Relaxed structures from a DFT study of the reaction Ti-O + H2 → Ti-H + H-O of one molecule with one Ti-O bond in amorphous SrTiO3

They can include metastable forms, forms that only their symmetry keeps from distorting, and reference structures, such as a clean host or a free molecule. Many lattices were held, and may come from another functional. Learned potentials proposed many of the starting structures, and made any amorphous part.

A cell of the film with the gas or its products, at a minimum along the reaction's path (2 H, 63 O, 21 Sr and 21 Ti atoms), relaxed in r2SCAN+rVV10:
107
Lattice="11.9933 0.1967 -0.0699 0.2008 11.3358 -0.0047 -0.0698 -0.004 11.3715" pbc="T T T"
O 11.99 2.014 0.147
O 5.075 10.236 0.062
O 6.114 3.851 0.155
O 10.181 8.721 0.519
Ti 9.372 10.275 0.684
O 1.109 10.591 0.725
O 8.395 3.273 1.245
Ti 6.392 10.003 1.294
Ti 0.026 0.625 1.519
O 6.328 8.241 1.486
O 3.424 1.08 1.585
O 6.354 1.356 1.729
Sr 3.203 9.92 1.727
O 10.541 11.468 1.692
O 2.189 7.525 1.769
Sr 10.797 3.902 1.905
Ti 6.535 3.488 2.035
O 0.712 5.194 2.012
Sr 8.527 7.21 2.028
O 8.246 10.151 2.233
Sr 2.38 3.295 2.315
Sr 11.98 9.038 2.305
Sr 4.782 6.7 2.427
Ti 4.791 1.259 2.74
O 4.795 3.205 2.671
O 6.829 5.191 2.839
O 0.363 1.853 2.945
O 5.368 10.609 2.865
Ti 1.689 6.323 3.061
Sr 8.519 1.034 3.192
O 9.549 5.465 3.338
O 3.102 5.312 3.539
O 10.076 8.444 3.485
O 1.228 10.624 3.583
O 3.82 8.687 3.734
O 7.189 2.939 3.765
Ti 8.254 4.463 4.104
O 2.791 1.637 4.172
O 9.658 2.981 4.215
O 0.804 7.318 4.287
Ti 1.148 0.875 4.397
Ti 5.306 9.445 4.447
H 6.862 7.539 4.484
H 8.163 7.597 4.494
Ti 8.96 9.327 4.562
O 5.226 1.276 4.723
O 5.873 7.555 4.683
O 7.203 9.943 4.896
Sr 5.018 4.3 4.983
O 9.973 10.923 5.075
Sr 10.762 6.698 5.227
O 11.717 4.427 5.404
Sr 2.16 9.023 5.492
O 11.94 1.652 5.692
Ti 10.723 3.031 5.666
Ti 3.801 1.042 5.836
O 7.853 4.964 5.795
O 4.547 10.271 5.863
O 2.051 0.196 6.142
O 9.512 8.679 6.218
O 3.682 5.876 6.372
Sr 6.9 0.495 6.548
O 3.52 2.933 6.516
Ti 10.509 10.289 6.744
Sr 7.326 7.4 6.913
Sr 1.545 4.371 7.066
O 6.37 3.111 7.207
O 9.631 3.178 7.212
O 11.998 9.199 7.202
O 4.646 0.998 7.487
O 11.696 6.416 7.529
Ti 0.937 0.76 7.652
Ti 8.011 3.99 7.706
O 2.617 8.18 7.714
O 9.066 10.84 7.706
O 11.254 0.339 7.923
Ti 3.755 6.599 7.939
Ti 4.702 2.903 7.979
Ti 0.852 7.412 8.241
O 5.253 7.651 8.274
O 0.918 2.371 8.433
O 8.134 5.583 8.402
Sr 4.277 10.034 8.445
O 4.501 4.72 8.734
O 2.112 6 8.79
O 6.679 10.878 8.794
O 2.035 11.168 8.943
O 8.297 8.431 9.058
Ti 8.261 10.196 9.281
Sr 10.414 2.213 9.456
O 7.984 3.083 9.468
O 4.472 2.391 9.729
Sr 9.978 6.721 9.695
O 0.263 7.678 9.929
Sr 12.01 10.238 9.873
Sr 6.304 7.53 10.439
O 9.688 11.151 10.356
Sr 6.386 1.323 10.64
Sr 2.31 1.591 10.591
Ti 4.442 4.386 10.636
O 10.064 4.379 10.788
Ti 8.275 4.258 11.009
Sr 1.754 6.09 11.194
O 4.367 6.117 11.191
O 7.589 10.161 11.182
O 2.847 3.885 11.33
O 8.016 6.029 11.266

A cell of the film after the reaction (2 H, 63 O, 21 Sr and 21 Ti atoms), relaxed in r2SCAN+rVV10:
107
Lattice="11.9933 0.1967 -0.0699 0.2008 11.3358 -0.0047 -0.0698 -0.004 11.3715" pbc="T T T"
O 12.005 2.007 0.15
O 6.127 3.85 0.147
O 5.092 10.263 0.077
O 10.196 8.718 0.503
Ti 9.374 10.262 0.681
O 1.121 10.584 0.713
O 8.404 3.269 1.237
Ti 6.397 10.013 1.317
Ti 0.042 0.614 1.523
O 6.311 8.25 1.515
O 3.418 1.073 1.598
O 6.368 1.339 1.72
O 2.207 7.515 1.746
Sr 3.215 9.908 1.721
O 10.556 11.454 1.679
Sr 10.806 3.909 1.89
Ti 6.552 3.473 2.02
O 0.729 5.195 1.998
Sr 8.506 7.208 2.052
Sr 2.385 3.295 2.302
Sr 11.988 9.032 2.287
O 8.258 10.142 2.251
Sr 4.797 6.66 2.388
O 4.805 3.194 2.637
Ti 4.802 1.242 2.731
O 6.827 5.18 2.837
O 0.352 1.87 2.94
O 5.368 10.613 2.882
Ti 1.708 6.322 3.046
Sr 8.551 1.035 3.186
O 9.556 5.465 3.331
O 3.119 5.309 3.536
O 10.086 8.448 3.469
O 1.226 10.652 3.554
O 3.84 8.661 3.713
O 7.195 2.929 3.757
Ti 8.262 4.463 4.095
O 2.765 1.682 4.192
O 9.663 2.987 4.206
O 0.818 7.322 4.264
Ti 1.131 0.901 4.39
H 8.113 7.65 4.482
Ti 8.925 9.301 4.524
Ti 5.302 9.427 4.492
O 5.2 1.317 4.723
O 7.169 9.939 4.905
Sr 5.048 4.17 4.955
O 5.687 7.558 5.054
O 9.95 10.934 5.07
Sr 10.771 6.71 5.208
O 11.716 4.434 5.408
H 4.863 7.128 5.39
Sr 2.131 9.059 5.46
O 11.926 1.66 5.691
Ti 10.715 3.041 5.666
Ti 3.776 1.056 5.84
O 7.884 4.934 5.797
O 4.505 10.305 5.838
O 2.032 0.207 6.137
O 9.514 8.679 6.198
O 3.85 5.941 6.314
Sr 6.896 0.496 6.545
O 3.51 2.944 6.533
Ti 10.489 10.277 6.713
Sr 7.372 7.391 6.856
Sr 1.531 4.358 7.075
O 6.371 3.099 7.206
O 9.641 3.171 7.222
O 12.016 9.198 7.152
O 4.635 0.998 7.484
O 11.716 6.416 7.51
Ti 0.923 0.752 7.654
Ti 8.019 3.985 7.706
O 2.643 8.174 7.653
O 9.059 10.838 7.697
O 11.249 0.325 7.923
Ti 3.795 6.612 7.924
Ti 4.707 2.904 7.984
Ti 0.865 7.428 8.2
O 5.256 7.665 8.309
O 0.909 2.367 8.437
O 8.147 5.572 8.408
Sr 4.273 10.036 8.431
O 4.503 4.722 8.728
O 2.139 6.012 8.751
O 6.675 10.868 8.795
O 2.033 11.161 8.939
O 8.323 8.431 9.051
Ti 8.266 10.192 9.273
Sr 10.415 2.207 9.46
O 7.987 3.074 9.468
O 4.484 2.391 9.732
Sr 9.99 6.723 9.692
O 0.284 7.685 9.895
Sr 12 10.236 9.873
Sr 6.335 7.557 10.445
O 9.674 11.155 10.359
Sr 6.395 1.308 10.634
Sr 2.315 1.584 10.586
Ti 4.454 4.388 10.63
O 10.071 4.38 10.78
Ti 8.28 4.261 11
Sr 1.763 6.093 11.165
O 4.386 6.118 11.193
O 7.594 10.118 11.189
O 2.856 3.888 11.316
O 8.023 6.03 11.27

A cell of the film with the gas or its products, at a minimum along the reaction's path (2 H, 63 O, 21 Sr and 21 Ti atoms), relaxed in r2SCAN+rVV10:
107
Lattice="11.9933 0.1967 -0.0699 0.2008 11.3358 -0.0047 -0.0698 -0.004 11.3715" pbc="T T T"
O 2.853 3.912 0.029
O 8.17 6.092 0.031
O 11.984 2.009 0.117
O 4.992 10.743 0.101
O 6.108 3.983 0.214
O 10.207 8.791 0.496
Ti 9.269 10.273 0.605
O 1.093 10.603 0.838
Ti 6.307 10.122 1.183
O 8.37 3.378 1.337
O 6.024 8.375 1.344
Ti 11.941 0.852 1.436
O 10.467 11.461 1.634
O 6.332 1.51 1.71
O 3.244 1.141 1.898
O 2.182 7.603 1.905
Sr 3.203 9.948 1.883
Sr 10.711 4.009 2.014
Ti 6.474 3.524 2.069
O 0.647 5.276 2.062
O 8.126 10.187 2.084
Sr 8.232 7.266 2.199
Sr 2.27 3.378 2.424
Sr 4.697 6.705 2.402
Sr 11.754 9.225 2.607
O 4.711 3.292 2.651
Ti 4.784 1.312 2.767
O 5.413 10.758 2.862
O 0.16 1.836 2.983
O 6.721 5.242 2.966
Ti 1.595 6.405 3.139
Sr 8.447 1.011 3.223
O 9.421 5.53 3.466
O 9.796 8.373 3.584
O 3.014 5.426 3.669
O 1.351 10.683 3.71
O 7.056 2.946 3.843
O 4.251 8.651 3.828
Ti 8.155 4.474 4.193
O 9.529 2.991 4.293
O 0.74 7.425 4.379
Ti 5.738 9.555 4.432
Ti 0.92 0.966 4.493
O 7.084 8.215 4.457
O 2.236 2.209 4.595
O 4.78 1.408 4.741
Ti 8.723 9.334 4.652
O 7.467 10.753 4.663
Sr 4.999 4.336 4.977
O 10.237 10.673 5.036
Sr 10.697 6.756 5.348
O 11.605 4.417 5.428
Sr 2.435 9.04 5.396
Ti 10.594 3.042 5.734
O 11.747 1.586 5.82
O 7.774 5.002 5.876
Ti 3.446 1.525 5.952
O 5.191 9.92 6.084
O 2.078 0.206 6.224
O 9.222 8.637 6.27
O 4.556 6.267 6.398
Sr 6.644 0.65 6.584
O 3.447 3.327 6.671
Ti 10.437 10.193 6.756
Sr 6.971 7.376 6.897
O 11.871 9.054 7.184
O 6.314 3.158 7.305
O 9.602 3.293 7.313
Sr 1.245 4.26 7.282
O 4.367 1.196 7.522
O 11.631 6.342 7.621
O 2.588 8.134 7.574
O 8.943 10.937 7.59
Ti 0.882 0.599 7.768
Ti 7.943 4.058 7.815
Ti 3.838 6.694 7.943
O 11.207 0.182 8.019
Ti 4.664 3.086 8.108
Ti 0.833 7.382 8.207
Sr 4.27 10.134 8.44
O 0.877 2.223 8.521
O 7.963 5.649 8.523
O 5.104 7.811 8.58
O 2.136 5.987 8.708
O 6.586 11.025 8.803
O 4.534 4.858 8.861
O 8.233 8.486 8.968
O 1.974 11.043 9.064
Ti 8.17 10.26 9.166
Sr 10.353 2.176 9.486
O 7.954 3.134 9.536
Sr 9.936 6.788 9.708
O 4.458 2.506 9.825
O 0.286 7.662 9.907
Sr 11.91 10.173 10.038
O 9.542 11.207 10.305
Sr 6.399 7.473 10.473
H 2.749 8.829 10.543
Sr 6.388 1.387 10.639
Sr 2.366 1.506 10.702
H 3.344 8.401 10.715
Ti 4.389 4.449 10.751
O 10.058 4.384 10.814
Ti 8.284 4.316 11.087
O 7.486 10.036 11.072
Sr 1.724 6.165 11.239
O 4.286 6.168 11.311

A cell of the film with the gas or its products, at a minimum along the reaction's path (2 H, 63 O, 21 Sr and 21 Ti atoms), relaxed in r2SCAN+rVV10:
107
Lattice="11.9933 0.1967 -0.0699 0.2008 11.3358 -0.0047 -0.0698 -0.004 11.3715" pbc="T T T"
O 2.862 3.979 0.03
O 4.422 6.176 0.038
H 1.822 10.461 -0.011
O 6.116 3.87 0.248
O 4.986 10.689 0.28
O 10.122 8.615 0.456
O 1.083 10.172 0.553
Ti 9.357 10.186 0.613
H 1.975 0.933 0.937
Ti 0.159 0.611 1.294
O 8.404 3.269 1.308
Ti 6.381 10.127 1.301
O 6.115 8.37 1.445
O 10.71 11.238 1.563
O 6.388 1.357 1.768
Ti 6.544 3.305 2.042
Sr 10.771 3.933 1.96
O 0.727 5.204 2.042
O 2.235 7.57 1.985
Sr 3.28 9.971 2.035
Sr 8.287 7.16 2.126
O 8.265 10.082 2.143
Sr 2.395 3.283 2.395
Sr 4.775 6.684 2.488
Sr 11.78 9.076 2.525
O 4.75 3.108 2.66
O 0.344 1.787 2.751
O 6.757 5.089 2.954
O 5.521 10.697 2.992
O 3.162 0.917 3.069
Sr 8.593 0.873 3.24
Ti 4.904 1.243 3.152
Ti 1.649 6.311 3.162
O 9.458 5.419 3.37
O 9.83 8.242 3.565
O 1.311 10.561 3.579
O 3.078 5.352 3.705
O 7.119 2.783 3.837
O 4.251 8.622 3.902
Ti 8.2 4.357 4.105
O 9.607 2.877 4.184
Ti 1.194 0.919 4.261
O 0.752 7.264 4.429
O 7.088 8.11 4.447
Ti 5.775 9.467 4.511
Ti 8.722 9.233 4.584
O 7.484 10.669 4.703
O 2.166 2.483 4.881
O 4.947 1.549 5.004
Sr 5.137 4.307 4.992
O 10.184 10.587 4.986
O 11.545 4.316 5.283
Sr 10.618 6.631 5.304
O 11.838 1.402 5.447
Sr 2.366 8.975 5.367
Ti 10.67 2.868 5.619
O 7.797 4.925 5.774
Ti 3.436 1.639 6.024
O 2.181 0.162 6.066
O 9.2 8.556 6.232
O 5.281 9.846 6.173
O 4.606 6.258 6.424
Sr 6.646 0.59 6.639
Ti 10.361 10.116 6.708
O 3.598 3.454 6.758
Sr 1.401 4.383 6.785
Sr 6.978 7.38 6.942
O 6.359 3.139 7.248
O 9.567 3.111 7.152
O 11.806 9.048 7.283
Ti 0.799 0.621 7.458
O 11.691 6.278 7.495
O 4.274 1.251 7.63
O 2.565 8.108 7.561
O 8.895 10.828 7.614
Ti 8.007 4.023 7.674
O 11.109 0.264 7.755
O 0.811 2.317 8.029
Ti 3.859 6.684 7.957
Ti 4.765 3.17 8.148
Ti 0.852 7.281 8.187
O 8.148 5.621 8.338
Sr 4.178 10.151 8.38
O 5.057 7.847 8.63
O 2.178 5.904 8.655
O 4.697 4.932 8.938
O 6.527 10.974 8.851
O 1.829 11.172 8.888
O 8.173 8.437 9.032
Ti 8.119 10.208 9.215
Sr 10.189 2.062 9.336
O 7.923 3.125 9.472
Sr 9.919 6.722 9.707
Sr 11.795 10.11 9.693
O 4.435 2.581 9.853
O 0.29 7.572 9.877
Sr 2.078 1.979 10.15
O 9.581 11.092 10.265
Sr 6.333 7.524 10.54
Sr 6.236 1.292 10.693
O 10.054 4.309 10.788
Ti 4.449 4.464 10.801
Ti 8.28 4.222 11.048
O 7.497 10.114 11.146
O 11.774 1.794 11.211
O 8.028 5.995 11.301
Sr 1.798 6.221 11.266

A cell of the film after the reaction (2 H, 63 O, 21 Sr and 21 Ti atoms), relaxed in r2SCAN+rVV10:
107
Lattice="11.9933 0.1967 -0.0699 0.2008 11.3358 -0.0047 -0.0698 -0.004 11.3715" pbc="T T T"
O 2.788 3.925 0.016
O 4.311 6.14 0.036
O 6.085 3.949 0.232
O 5.019 10.643 0.18
O 10.273 8.652 0.642
H 12.047 9.431 0.62
Ti 9.44 10.209 0.662
H 1.913 0.564 0.786
O 0.773 9.905 0.767
Ti 0.117 0.494 1.229
O 6.212 8.282 1.225
Ti 6.396 10.061 1.205
O 8.406 3.262 1.307
O 6.36 1.448 1.737
O 10.585 11.378 1.659
Sr 3.183 9.979 1.852
Ti 6.522 3.394 2.022
Sr 10.79 3.911 2.038
O 2.281 7.549 1.987
O 0.717 5.225 2.095
Sr 8.346 7.173 2.081
O 8.27 9.99 2.15
Sr 2.404 3.366 2.4
Sr 4.759 6.743 2.436
O 0.424 1.751 2.61
O 4.75 3.178 2.656
O 3.163 0.965 2.908
O 6.766 5.145 2.944
O 5.561 10.718 2.882
Sr 11.604 9.309 3.044
Ti 4.903 1.261 3.063
Sr 8.475 0.884 3.205
Ti 1.627 6.376 3.19
O 9.465 5.399 3.377
O 1.436 10.572 3.639
O 3.066 5.416 3.733
O 9.73 8.134 3.698
O 7.096 2.842 3.834
O 4.271 8.687 3.785
Ti 8.195 4.375 4.117
Ti 1.287 0.96 4.173
O 9.59 2.848 4.186
O 0.754 7.316 4.503
O 7.004 8.131 4.472
Ti 5.748 9.533 4.473
Ti 8.646 9.194 4.651
O 7.461 10.682 4.724
O 2.249 2.522 4.821
O 4.964 1.508 4.933
Sr 5.107 4.365 4.953
O 10.224 10.484 4.97
O 11.554 4.308 5.223
O 11.895 1.433 5.344
Sr 10.573 6.587 5.377
Sr 2.549 9.002 5.394
Ti 10.688 2.859 5.591
O 7.838 4.976 5.793
O 2.249 0.221 5.981
Ti 3.498 1.657 5.995
O 5.169 9.862 6.128
O 9.107 8.556 6.308
O 4.537 6.303 6.415
Sr 6.673 0.625 6.653
O 3.629 3.481 6.744
Sr 1.433 4.419 6.705
Ti 10.359 10.1 6.741
Sr 6.923 7.389 6.941
O 9.582 3.128 7.126
O 6.39 3.182 7.245
Ti 0.848 0.688 7.324
O 11.717 8.987 7.341
O 11.666 6.233 7.547
O 11.183 0.256 7.644
O 4.362 1.286 7.592
O 2.523 8.126 7.612
O 8.931 10.872 7.647
Ti 8.028 4.046 7.678
O 0.823 2.361 7.942
Ti 3.821 6.709 7.97
Ti 4.784 3.202 8.132
Ti 0.839 7.249 8.211
O 8.104 5.64 8.387
Sr 4.271 10.183 8.476
O 2.17 5.881 8.649
O 5.049 7.854 8.631
O 1.945 11.237 8.703
O 6.587 11.004 8.849
O 4.726 4.966 8.954
O 8.125 8.439 9.145
Sr 10.181 1.954 9.252
Ti 8.167 10.211 9.265
O 7.969 3.105 9.462
Sr 12.075 10.204 9.616
Sr 9.95 6.777 9.681
O 4.406 2.596 9.827
O 0.308 7.593 9.895
Sr 2.057 1.929 10.111
O 9.78 10.909 10.228
Sr 6.329 7.125 10.434
Sr 6.239 1.331 10.683
O 10.177 4.163 10.794
Ti 4.375 4.433 10.798
O 11.813 1.506 11.025
Ti 8.418 4.165 11.041
O 7.603 10.425 11.185
O 8.226 5.942 11.312
Sr 1.725 6.196 11.314

A cell of the film with the gas or its products, at a minimum along the reaction's path (2 H, 63 O, 21 Sr and 21 Ti atoms), relaxed in r2SCAN+rVV10:
107
Lattice="11.9933 0.1967 -0.0699 0.2008 11.3358 -0.0047 -0.0698 -0.004 11.3715" pbc="T T T"
O 4.959 10.615 0.028
O 11.974 1.982 0.085
O 8.161 6.045 0.073
O 6.097 3.933 0.153
O 10.197 8.712 0.414
Ti 9.252 10.203 0.534
O 1.087 10.565 0.757
Ti 6.293 10.03 1.117
O 8.352 3.321 1.265
O 6.035 8.286 1.303
Ti 11.93 0.8 1.383
O 6.319 1.449 1.646
O 10.458 11.394 1.557
O 3.232 1.076 1.827
O 2.212 7.531 1.77
Sr 3.191 9.887 1.815
Ti 6.464 3.465 2.015
Sr 10.672 3.956 1.971
O 0.609 5.236 2
O 8.107 10.143 2.006
Sr 8.176 7.188 2.216
Sr 4.677 6.618 2.307
Sr 2.242 3.313 2.357
Sr 11.742 9.191 2.515
O 4.693 3.227 2.58
Ti 4.773 1.246 2.698
O 5.404 10.685 2.789
O 0.12 1.788 2.934
O 6.689 5.166 2.942
Ti 1.601 6.369 3.029
Sr 8.44 0.947 3.166
O 9.378 5.445 3.456
O 9.788 8.34 3.501
O 2.99 5.365 3.592
O 1.328 10.645 3.624
O 7.033 2.871 3.787
O 4.254 8.568 3.751
Ti 8.119 4.387 4.202
O 0.766 7.43 4.24
O 9.479 2.913 4.31
Ti 0.888 0.914 4.44
O 7.095 8.15 4.437
Ti 5.734 9.479 4.366
O 2.209 2.156 4.54
Ti 8.737 9.285 4.611
O 7.461 10.683 4.597
O 4.762 1.328 4.666
Sr 4.975 4.273 4.906
O 10.227 10.64 4.972
Sr 10.748 6.71 5.167
Sr 2.446 9.006 5.323
O 11.574 4.331 5.388
Ti 10.561 2.974 5.741
O 11.718 1.512 5.774
Ti 3.431 1.442 5.877
O 7.698 4.909 5.882
O 5.156 9.871 5.999
O 2.047 0.143 6.146
O 9.282 8.582 6.206
O 4.556 6.185 6.34
Sr 6.624 0.557 6.523
O 3.476 3.239 6.586
Ti 10.456 10.164 6.697
Sr 6.99 7.272 6.857
O 11.935 9.102 7.146
Sr 1.326 4.22 7.157
O 6.311 3.003 7.301
O 9.572 3.256 7.319
O 11.933 6.362 7.259
H 9.373 6.043 7.422
H 10.129 6.072 7.441
O 4.328 1.097 7.462
O 2.651 8.108 7.508
O 8.932 10.849 7.527
Ti 0.862 0.552 7.705
Ti 7.872 3.936 7.867
Ti 3.869 6.622 7.895
O 11.375 11.515 7.989
Ti 4.643 2.967 8.06
Ti 0.926 7.387 8.11
O 0.9 2.184 8.437
Sr 4.257 10.057 8.395
O 5.133 7.745 8.512
O 7.706 5.472 8.695
O 2.187 5.962 8.675
O 6.576 10.934 8.738
O 4.516 4.748 8.784
O 8.231 8.388 8.914
O 1.957 10.985 8.995
Ti 8.159 10.17 9.099
Sr 10.35 2.123 9.459
O 7.959 2.969 9.527
O 4.444 2.406 9.782
O 0.252 7.567 9.808
Sr 9.894 6.826 9.9
Sr 11.914 10.097 9.955
O 9.524 11.122 10.24
Sr 6.373 7.358 10.422
Sr 6.381 1.29 10.584
Sr 2.341 1.433 10.644
Ti 4.373 4.367 10.679
O 10.015 4.363 10.741
Ti 8.241 4.275 11.022
O 7.472 9.951 11.004
Sr 1.719 6.093 11.137
O 4.271 6.091 11.22
O 2.767 3.837 11.338

A cell of the film with the gas or its products, at a minimum along the reaction's path (2 H, 63 O, 21 Sr and 21 Ti atoms), relaxed in r2SCAN+rVV10:
107
Lattice="11.9933 0.1967 -0.0699 0.2008 11.3358 -0.0047 -0.0698 -0.004 11.3715" pbc="T T T"
O 11.989 1.843 -0.061
O 5.035 10.67 -0.032
O 6.146 3.956 0.167
O 10.245 8.69 0.409
Ti 9.281 10.162 0.505
O 1.128 10.505 0.764
Ti 6.322 10.018 1.066
Ti 11.961 0.76 1.318
O 8.383 3.333 1.326
O 5.985 8.296 1.293
O 10.496 11.354 1.529
O 6.346 1.5 1.622
O 3.279 1.086 1.798
Sr 3.237 9.889 1.809
O 2.197 7.549 1.882
Ti 6.481 3.496 2.013
Sr 10.747 3.929 1.971
O 0.675 5.204 1.998
O 8.115 10.169 1.961
Sr 8.238 7.209 2.12
Sr 2.307 3.32 2.344
Sr 4.701 6.669 2.421
Sr 11.791 9.134 2.5
O 4.727 3.25 2.608
Ti 4.81 1.258 2.684
O 5.451 10.718 2.73
O 0.233 1.758 2.845
O 6.744 5.207 2.933
Sr 8.442 0.98 3.085
Ti 1.593 6.332 3.096
O 9.451 5.478 3.367
O 9.808 8.341 3.475
O 1.386 10.598 3.623
O 3.007 5.36 3.65
O 7.074 2.911 3.81
O 4.263 8.669 3.784
O 9.592 2.919 4.114
Ti 8.213 4.413 4.12
O 0.709 7.322 4.332
O 7.089 8.217 4.294
Ti 5.783 9.571 4.345
Ti 0.972 0.895 4.376
O 2.276 2.151 4.508
Ti 8.768 9.326 4.548
O 7.493 10.75 4.572
O 4.806 1.292 4.659
Sr 5.023 4.268 4.933
O 10.234 10.656 4.953
Sr 10.631 6.668 5.334
Sr 2.405 8.968 5.307
O 11.425 4.303 5.59
O 11.779 1.467 5.682
Ti 10.509 2.835 5.659
O 7.952 4.968 5.835
Ti 3.483 1.456 5.88
O 2.125 0.141 6.139
O 9.235 8.6 6.149
O 5.349 9.786 6.064
O 4.552 6.228 6.333
Sr 6.769 0.655 6.544
O 3.465 3.259 6.593
Sr 6.776 7.511 6.695
Ti 10.461 10.157 6.677
O 9.262 2.756 7.054
O 11.906 9.074 7.136
O 6.306 3.156 7.24
Sr 1.274 4.264 7.171
O 4.427 1.138 7.441
O 11.718 6.377 7.542
O 2.607 8.1 7.482
O 8.962 10.775 7.557
Ti 0.877 0.577 7.652
Ti 8.02 4.059 7.706
O 11.192 0.195 7.933
Ti 3.835 6.647 7.894
Ti 4.682 3.042 8.038
H 9.543 4.913 8.157
Ti 0.89 7.395 8.163
O 0.864 2.214 8.372
O 7.29 5.716 8.437
Sr 4.276 10.114 8.355
O 5.044 7.804 8.544
H 7.886 6.477 8.595
O 2.153 5.975 8.673
O 4.476 4.795 8.815
O 8.249 8.253 8.847
O 6.634 10.914 8.751
O 1.974 11.033 8.957
Ti 8.166 10.063 9.094
Sr 10.371 2.212 9.348
O 8.014 3.218 9.468
O 4.529 2.439 9.77
Sr 10.119 6.728 9.79
O 0.362 7.673 9.882
Sr 11.929 10.187 9.944
O 9.472 11.115 10.228
Sr 6.318 7.346 10.425
Sr 6.465 1.338 10.55
Sr 2.414 1.441 10.615
Ti 4.401 4.372 10.694
O 10.122 4.323 10.883
O 7.515 9.747 10.976
Ti 8.335 4.274 11.076
Sr 1.779 6.123 11.191
O 2.788 3.824 11.317
O 4.278 6.077 11.306
O 8.153 6.054 11.288

A cell of the film after the reaction (2 H, 63 O, 21 Sr and 21 Ti atoms), relaxed in r2SCAN+rVV10:
107
Lattice="11.9933 0.1967 -0.0699 0.2008 11.3358 -0.0047 -0.0698 -0.004 11.3715" pbc="T T T"
O 12.006 1.899 -0.004
O 5.002 10.644 0.006
O 6.136 3.92 0.158
O 10.226 8.72 0.414
Ti 9.289 10.203 0.526
O 1.127 10.524 0.764
Ti 6.325 10.045 1.099
Ti 11.966 0.773 1.34
O 8.392 3.326 1.306
O 6.05 8.304 1.29
O 6.353 1.458 1.632
O 10.495 11.382 1.554
O 3.274 1.075 1.819
Sr 3.232 9.878 1.812
O 2.204 7.539 1.852
Ti 6.489 3.47 2.016
Sr 10.746 3.934 1.974
O 0.68 5.202 2.018
O 8.144 10.129 1.999
Sr 8.256 7.206 2.132
Sr 2.306 3.314 2.358
Sr 4.72 6.648 2.352
Sr 11.785 9.137 2.518
O 4.734 3.231 2.603
Ti 4.812 1.243 2.693
O 5.444 10.697 2.771
O 0.215 1.755 2.88
O 6.748 5.184 2.914
Sr 8.458 0.953 3.127
Ti 1.619 6.337 3.091
O 9.446 5.467 3.398
O 9.826 8.311 3.508
O 3.039 5.363 3.626
O 1.386 10.589 3.628
O 7.077 2.886 3.795
O 4.284 8.609 3.761
Ti 8.194 4.404 4.128
O 9.577 2.917 4.155
O 0.748 7.337 4.33
Ti 0.959 0.876 4.395
O 7.115 8.166 4.359
Ti 5.785 9.507 4.363
O 2.262 2.142 4.513
Ti 8.765 9.29 4.571
O 7.491 10.704 4.584
O 4.806 1.306 4.665
Sr 5.034 4.297 4.939
O 10.245 10.631 4.955
Sr 10.675 6.668 5.324
Sr 2.461 8.965 5.311
O 11.516 4.311 5.508
O 11.77 1.459 5.702
Ti 10.56 2.873 5.658
O 7.836 4.939 5.826
Ti 3.466 1.456 5.86
O 5.284 9.803 6.045
O 2.113 0.133 6.135
O 9.25 8.594 6.189
O 4.546 6.235 6.346
Sr 6.714 0.622 6.515
O 3.468 3.251 6.582
Ti 10.458 10.158 6.685
Sr 6.926 7.424 6.819
O 9.393 2.891 7.12
Sr 1.292 4.248 7.187
O 11.885 9.047 7.165
O 6.303 3.1 7.257
O 4.389 1.119 7.441
O 11.723 6.336 7.533
O 2.594 8.112 7.5
O 8.965 10.853 7.529
Ti 0.895 0.56 7.671
Ti 7.994 4.03 7.721
Ti 3.822 6.677 7.891
O 11.416 11.507 7.944
Ti 4.664 2.971 8.031
H 9.297 5.225 7.984
Ti 0.871 7.373 8.164
O 0.885 2.197 8.393
Sr 4.288 10.108 8.382
O 7.03 5.563 8.508
H 6.091 5.245 8.582
O 5.057 7.8 8.554
O 2.164 5.966 8.677
O 6.624 10.983 8.739
O 4.514 4.775 8.792
O 8.249 8.392 8.883
O 1.989 11.017 8.975
Ti 8.186 10.177 9.098
Sr 10.383 2.157 9.385
O 8.047 3.193 9.461
Sr 10.009 6.764 9.686
O 4.498 2.42 9.771
O 0.323 7.631 9.877
Sr 11.937 10.149 9.951
O 9.535 11.157 10.233
Sr 6.402 7.417 10.4
Sr 2.403 1.427 10.64
Sr 6.455 1.35 10.568
Ti 4.404 4.368 10.697
O 10.121 4.338 10.841
O 7.506 9.933 10.992
Ti 8.343 4.279 11.067
Sr 1.753 6.103 11.185
O 2.797 3.828 11.334
O 4.301 6.081 11.261
O 8.151 6.053 11.306
